Computed values

When NiCp(NO) adsorbed on Al/Ni-terminated NiAl(110) precovered with 10.7 H per nm² (supercell area of 0.94 nm²) is calculated with rev-vdW-DF2 (remark: the layer rearranges into a higher form than its reference, and a lower one may exist), the minimum adsorbate–surface Ni–Al distance is 2.50 Å, the shortest bond from adsorbate Ni to surface Ni is 2.54 Å, the minimum adsorbate–surface N–Al distance is 1.86 Å, the minimum adsorbate–surface N–Ni distance is 1.90 Å, the minimum adsorbate–surface O–Al distance is 1.84 Å and the longest intra-adsorbate Ni-C bond length is 2.16 Å.